Calculated properties

| Crystal | System | Functional | Remark | Result |
|---|---|---|---|---|
| gas-phase reaction Ru(CO)4(PH3) → Ru(CO)3(PH3) + CO | - | a collision-limit estimate on PBE0-D3(BJ) | not checked against measurements | upper bound on log10(k∞/s⁻¹) at 200 °C 2.1 |
| gas-phase reaction AlMeF2 → AlMeF + F | - | a collision-limit estimate on ωB97M(2)//PBE0-D3(BJ) | not checked against measurements | upper bound on log10(k∞/s⁻¹) at 200 °C -55.2; upper bound on log10(k∞/s⁻¹) at 300 °C -42.6; upper bound on log10(k∞/s⁻¹) at 400 °C -33.7 |
| gas-phase reaction Hf(iPr)(OMe)3 → Hf(OMe)3 + iPr | - | a collision-limit estimate on r²SCAN-D4//PBE0-D3(BJ) | not checked against measurements | upper bound on log10(k∞/s⁻¹) at 200 °C -7.8; upper bound on log10(k∞/s⁻¹) at 300 °C -2.9; upper bound on log10(k∞/s⁻¹) at 400 °C 0.6 |
| gas-phase reaction [Al(SiH3)3]2 → 2 Al(SiH3)3 | - | a collision-limit estimate on ωB97M-V//PBE0-D3(BJ) | not checked against measurements | upper bound on log10(k∞/s⁻¹) at 200 °C 7.1; upper bound on log10(k∞/s⁻¹) at 300 °C 9.3; upper bound on log10(k∞/s⁻¹) at 400 °C 10.8 |
| gas-phase reaction TiI(OMe)3 → Ti(OMe)3 + I | - | a collision-limit estimate on r²SCAN-D4//PBE0-D3(BJ) | not checked against measurements | upper bound on log10(k∞/s⁻¹) at 200 °C -15.4; upper bound on log10(k∞/s⁻¹) at 300 °C -9.6; upper bound on log10(k∞/s⁻¹) at 400 °C -5.6 |
| gas-phase reaction TiCpF3 → TiCpF2 + F | - | a collision-limit estimate on CCSD(T)//PBE0-D3(BJ) | not checked against measurements | upper bound on log10(k∞/s⁻¹) at 200 °C -39.6; upper bound on log10(k∞/s⁻¹) at 300 °C -29.6; upper bound on log10(k∞/s⁻¹) at 400 °C -22.7 |
| the gas-phase reaction In(CF3)Cl2 → In(CF3)Cl + Cl | - | a collision-limit estimate on PBE0-D3(BJ) | not checked against measurements | upper bound on log10(k∞/s⁻¹) at 200 °C -22.3; upper bound on log10(k∞/s⁻¹) at 300 °C -15.4; upper bound on log10(k∞/s⁻¹) at 400 °C -10.6 |
| the gas-phase reaction La(Me-amd)3 → La(Me-amd)2 + Me-amd | Me-amd: N,N'-dimethylacetamidinato | a collision-limit estimate on ωB97M-V//PBE0-D3(BJ) | not checked against measurements | upper bound on log10(k∞/s⁻¹) at 200 °C -30.8; upper bound on log10(k∞/s⁻¹) at 300 °C -21.9; upper bound on log10(k∞/s⁻¹) at 400 °C -15.7 |
| gas-phase reaction AlMeCl2(SMe2) → AlMeCl2 + Me2S | - | a collision-limit estimate on ωB97M-V//PBE0-D3(BJ) | not checked against measurements | upper bound on log10(k∞/s⁻¹) at 200 °C 7.4; upper bound on log10(k∞/s⁻¹) at 300 °C 9.3; upper bound on log10(k∞/s⁻¹) at 400 °C 10.6 |
| the gas-phase reaction Zn(C5Me5)2 → Zn(C5Me5) + C5Me5 | - | a collision-limit estimate on ωB97M-V//PBE0-D3(BJ) | not checked against measurements | upper bound on log10(k∞/s⁻¹) at 200 °C -6.3; upper bound on log10(k∞/s⁻¹) at 300 °C -1.8; upper bound on log10(k∞/s⁻¹) at 400 °C 1.4 |
| gas-phase reaction LaCp2Cl → LaCp2 + Cl | - | a collision-limit estimate on r²SCAN-D4//PBE0-D3(BJ) | not checked against measurements | upper bound on log10(k∞/s⁻¹) at 200 °C -40.7; upper bound on log10(k∞/s⁻¹) at 300 °C -30.6; upper bound on log10(k∞/s⁻¹) at 400 °C -23.6 |